DFT results

amorphous SiO2 surface with Si-CH3 species at an areal density of 4.1 nm⁻², C atom (in C4H8O; bonded to 2 H and 2 C; one of 2 alike) of reacted butanal (turned into C5H11O (with CH3 from the slab, on Si)), adsorbed at an areal density of 0.69/nm²; r2SCAN+rVV10 (remark: one small patch, and a learned potential made the glass; other products may be lower); d(C–H): 1.10 angstrom; interatomic distance between bonded C atoms: 1.52 angstrom; height relative to the topmost heavy atom of the surface before adsorption: 0.2 angstrom
bare Rh(111), C atom (in C4H4S; bonded to H and 2 C, and to Rh of the surface; one of 2 alike) of reacted thiophene (rearranged), coverage 1.01 per nm²; r2SCAN+rVV10 (remark: other products may be lower); d(C–H): 1.09 angstrom; C-C bond length (min): 1.42 angstrom; maximum bond distance r_max(C–C): 1.46 angstrom; C–Rh(surf) bond length: 2.14 angstrom; height relative to the topmost heavy atom of the surface before adsorption: 2.1 angstrom
Si(100)-(2×1), with one H on each dimer atom, C atom (in C13H17HfO; bonded to 3 H and C; 3.8 Å above the adsorbate-free surface's top heavy atom) of the adsorbed product of the step Si-H* + Hf(MeCp)2Me(OMe) → Si-Hf(MeCp)2(OMe)* + CH4, coverage 0.85 per nm²; r2SCAN+rVV10 (remark: the product may have lower forms); d(C–H): 1.09 angstrom; interatomic distance between bonded C atoms: 1.49 angstrom
clean Ir(111), C atom (bonded to 3 H and C; C-C 1.53 Å) of intact adsorbed Ru(EtCp)2, adsorbed at an areal density of 0.98/nm²; r2SCAN+rVV10 (remark: partly dissociated, with a bond stretched by over 18%; at best metastable, as a reacted form is lower); d(C–H): 1.09 angstrom; height relative to the topmost heavy atom of the surface before adsorption: 5.1 angstrom
Ru(0001), with a quarter layer of O in hcp hollows (2×2), C atom (bonded to 3 H and O) of intact adsorbed MeOH, coverage 0.99 per nm²; r2SCAN+rVV10; d(C–H): 1.09 angstrom; d(C–O): 1.44 angstrom; height relative to the topmost heavy atom of the surface before adsorption: 2.0 angstrom
amorphous HfO2 surface with OH at an areal density of 6.7 nm⁻², C atom (bonded to 2 H, N and C; one of 3 alike) of intact adsorbed NEt3, adsorbed at an areal density of 0.84/nm²; r2SCAN+rVV10 (remark: one small patch, and a learned potential made the glass); d(C–H): 1.09 angstrom; d(C–N): 1.48 angstrom; interatomic distance between bonded C atoms: 1.52 angstrom; height relative to the topmost heavy atom of the surface before adsorption: -0.9 angstrom
clean W(110), C atom (in C4H9S; bonded to 2 H, C and S) of reacted BuSH (split into C4H9S (on W) and H (on W)), adsorbed at an areal density of 0.88/nm²; r2SCAN+rVV10 (remark: other products may be lower); d(C–H): 1.09 angstrom; interatomic distance between bonded C atoms: 1.52 angstrom; d(C–S): 1.85 angstrom; height relative to the topmost heavy atom of the surface before adsorption: 3.6 angstrom
pristine InP (110) facet, C atom (bonded to 2 H, C and S) of intact adsorbed EtSH, adsorbed at an areal density of 0.68/nm²; r2SCAN+rVV10; d(C–H): 1.09 angstrom; interatomic distance between bonded C atoms: 1.51 angstrom; d(C–S): 1.83 angstrom; height relative to the topmost heavy atom of the surface before adsorption: 2.2 angstrom
pristine am-InGaZnO4 surface, C atom (in C4H10In; bonded to 2 H, C and In; one of 2 alike) of reacted InEt3 (split into C4H10In (on O) and C2H5 (on In)), adsorbed at an areal density of 0.86/nm²; r2SCAN+rVV10 (remark: one small patch, and a learned potential made the glass; other products may be lower); d(C–H): 1.09 angstrom; interatomic distance between bonded C atoms: 1.52 angstrom; d(C–In): 2.17 angstrom; height relative to the topmost heavy atom of the surface before adsorption: 2.5 angstrom
gaseous acetylene (C2H2), C atom (bonded to H and C; one of 2 alike), molecule in isolation; r2SCAN+rVV10; d(C–H): 1.06 angstrom; interatomic distance between bonded C atoms: 1.20 angstrom
bare (001) surface of C54-TiSi2, C atom (bonded to H, O and 2 C) of intact adsorbed AlMe2(OiPr), adsorbed at an areal density of 0.64/nm²; r2SCAN+rVV10 (remark: the thin slab distorts; the surface is metastable, as it has a lower form; a bond of the surface opens); d(C–H): 1.10 angstrom; d(C–O): 1.45 angstrom; interatomic distance between bonded C atoms: 1.52 angstrom; height relative to the topmost heavy atom of the surface before adsorption: 3.3 angstrom
Si0.5Ge0.5(100)-(2×1), with one H on each dimer atom, C atom (in C3H7O; bonded to 3 H and C; one of 2 alike) of reacted acetone (turned into C3H7O (with H from the slab, on Si)), coverage 0.82 per nm²; r2SCAN+rVV10 (remark: one random arrangement of the alloy; other products may be lower); d(C–H): 1.09 angstrom; interatomic distance between bonded C atoms: 1.51 angstrom; height relative to the topmost heavy atom of the surface before adsorption: 2.9 angstrom